Simulation summary

r2SCAN run on Zn2Cu2MgSr (P-3m1) finished: a-axis length = 4.308 Å, lattice parameter c = 7.232 Å, crystal density = 5.282 g cm⁻³, average nearest-neighbour interatomic distance = 2.687 Å
r2SCAN run on TiHfZnMgN4 (P2/m) finished: volume per atom = 10.5 A^3/atom
PBEsol run on Sn3ZnPb2Se6 (C2/m) finished: formation energy per atom = -0.44 eV/atom
PBEsol run on TlInSe2 (R3m) finished: lowest zone-center optical phonon frequency (negative if imaginary) = 47.60 1/cm
PBEsol run on ordered Cd0.4Zn0.6Te (I-4m2) finished: Debye temperature from elastic constants = 194.1 K
MACE-MPA-0 (machine-learned potential) run on In2Ni3PdZr2 (P-4m2) finished: arithmetic mean of the Voigt and Reuss shear moduli = 35.25 GPa, Young's modulus (Voigt–Reuss–Hill average) = 96.63 GPa, elastic modulus C11 = 193.7 GPa, elastic modulus C12 = 63.87 GPa, elastic modulus C13 = 113.2 GPa, elastic modulus C33 = 152.7 GPa
LDA (VWN) run on PtBaGe3 (I4mm) finished: D(E) averaged from about 0.2 eV below to about 0.2 eV above EF = 0.358 states/eV per atom
r2SCAN run on Sc2HfCu (P4/mmm), +1% uniaxial strain along [001], other dimensions held finished: D(E) averaged from about 0.2 eV below to about 0.2 eV above EF = 1.028 states/eV per atom, average Fermi velocity = 2.821 10⁵ m/s, E(ε) − E(0) = 0.786 meV/atom, longitudinal stress in uniaxial tension (+) or compression (−) = 1.301 GPa
MS2 run on Ag2BaSiS2Te2 (C2), (001) in-plane biaxial strain of +2.4% finished: theoretical band gap = 1.12 eV
HSE06 run on Na3SeF (Pm-3m) finished: theoretical band gap = 3.17 eV
HSE06+D3(BJ) run on TaOBr2I (C2/m) finished: directionally averaged hole effective mass (harmonic mean) = 1.243 mₑ, arithmetic mean of the Voigt and Reuss shear moduli = 18.91 GPa, Young's modulus (Voigt–Reuss–Hill average) = 46.73 GPa, Γ-point frequency of the computational cell's topmost phonon branch = 416.6 1/cm, Poisson's ratio (Voigt–Reuss–Hill average) = 0.235
DD-r²SCANH run on Ga3AlP2As2 (R3m), +3% biaxial strain in the (11-20) plane, other dimensions held finished: theoretical band gap = 1.57 eV
PBEsol run on Cs2Rb2NaLi3S4 (Fmm2) finished: directionally averaged hole effective mass (harmonic mean) = 1.144 mₑ, arithmetic mean of the Voigt and Reuss shear moduli = 13.58 GPa, Young's modulus (Voigt–Reuss–Hill average) = 34.17 GPa, Poisson's ratio (Voigt–Reuss–Hill average) = 0.258, polycrystalline longitudinal sound velocity = 3.526 km/s
r2SCAN run on ordered Nb0.25Ta0.75 (P4_2/mmc) finished: theoretical band gap = 0.00 eV
HSE06 run on Mn2V3TaTi4 (Amm2), ε_[100] = +3%, uniaxial finished: D(E) averaged from about 0.2 eV below to about 0.2 eV above EF = 0.664 states/eV per atom, E(ε) − E(0) = 7.143 meV/atom, longitudinal stress in uniaxial tension (+) or compression (−) = 4.532 GPa
PBEsol+D3 run on Rb4MgP2 (R-3m) finished: volume per atom = 38.7 A^3/atom